{"compound": "Ni3Si", "space_group": "Pm-3m", "system": "cleavage on the (111) plane, Cu₃Au-type, interplanar spacing 2.00 Å at the cut, Ni and Si exposed on both fracture surfaces", "method": "r2SCAN meta-GGA", "number of broken bonds per unit area [per nm²]": 57.8, "longitudinal modulus along the plane normal [GPa]": 446}